{"formula": "tetragonal Ti5Co4Rh", "sg": "P4/mmm, tetragonal", "xc": "r²SCAN", "E_form [eV atom⁻¹]": -0.5}
{"formula": "(O2)BiF6", "sg": "P-1", "xc": "r2SCAN+rVV10", "E_form [eV atom⁻¹]": -1.4}